Benchmark for Ti4C3Ge MAX phase

### Lattice constant a
| source | value | notes |
|---|---|---|
| r2SCAN | 3.088 Å | calculated |
| expt. | 3.1 Å | - |

### Lattice constant c
| source | value | notes |
|---|---|---|
| r2SCAN | 22.74 Å | calculated |
| expt. | 22.85 Å | - |